Calculated properties

Crystal  Case  Theory  Remark  Result
Al–O bond cleavage in the aluminum silicate cluster model Al(OH)2(H2O)–OSi(OH)3 by aqueous H2O2 with the reagent's O–O bond left intact  explicit solvation by 3 further H2O, 1 mol dm⁻³ etchant, mechanism in which the metal first coordinates the new ligand  ωB97M-V/C-PCM//B3LYP-D4  this method missed its lab check; includes the metal's uptake of water; the metal may hold too few waters; forms with a further bridge, which can be much lower, were left out  relative Gibbs energy of the third transition state (hydrogen transfer, 25 °C, separated reactants = 0) 35.0 kJ mol⁻¹
cleavage of the Si-N bond in Si(NH2)F2-N(SiH3)2 (Si3N4 cluster model) by aqueous HF in the presence of H3PO4  reactants plus 3 explicit H2O, preformed etchant complex conc. 1 M, associative mechanism  r²SCAN-D4/SMD//B3LYP-D4  this method missed its lab check; in ωB97M-V/SMD it lies below a neighboring minimum, so is no barrier from that side  Gibbs energy ΔG of transition state 3 (involving 2 hydrogen transfers) at 25 °C referenced to the reactants at infinite separation -59.3 kJ mol⁻¹
aqueous etch step in which H2O, aided by the F⁻ ion, breaks the Si-O bond of the SiO2 model cluster Si(OSiH3)2F-OSiH3  plus 3 explicit H2O, etchant conc. 1 M, proceeding associatively  ωB97M-V/C-PCM//B3LYP-D4  this method missed its lab check; in ωB97M-V/SMD it lies below a neighboring minimum, so is no barrier from that side  Gibbs energy ΔG of transition state 3 (involving 2 hydrogen transfers) at 25 °C referenced to the reactants at infinite separation 50.3 kJ mol⁻¹
acid hydrolysis of the Si–O bond in the SiO2 cluster model Si(OH)3-OSi(OH)2F by aqueous H3O⁺  plus 3 explicit H2O, etchant conc. 1 M, proceeding associatively  ωB97M-V/SMD//B3LYP-D4  this method missed its lab check; a structure keeps a stray imaginary mode; probably too high, as the hydronium must stay beside the bond  Gibbs energy of the third activated complex (breaking of the Si-O bond and transfer of H) minus that of the separated reactants at 25 °C 88.9 kJ mol⁻¹